{"compound": "zinc-blende GaAs", "space_group": "F-43m", "system": "N on As's site next to Sn on Ga's site, charge 0, spin 1/2, about C3v symmetry, nucleus: As with 4 Ga at 2.46 Å, 8.27 Å from the atom with the most spin, mean of 3 alike", "method": "r2SCAN on HSE06 geometries", "remark": "a mean over unlike nuclei or directions; the isotropic part lacks core polarization; in a test radical the isotropic part was over 25% off the all-electron value", "Fermi contact hyperfine constant of ⁷⁵As [MHz]": 58.2, "⁷⁵As anisotropic HFCC (A∥ − A_iso)/2 [MHz]": 5.11}